Task: estimate the r2SCAN meta-GGA result for Be2S3Se2Zn3 (R3m) (remark: doubtful).
Answer: mean electron mass 0.40 m_e